DFT results

When a nanosheet of ordered Sb₂Se₁.₅Te₁.₅ (#6) (N = 3 layers) is calculated with HSE (remark: doubtful), the ionization energy is 5.4 eV.
We ran AM05 on TiFeB₂(100) surface (#31) (t_film = 9.1 Å) (remark: not the ground state) and found that its density of states within about 0.2 eV of the Fermi energy is 0.607 states/eV per atom, its spin polarization near EF is -8.33 % and its largest single-site spin moment (m_max) is 1.110 μ_B.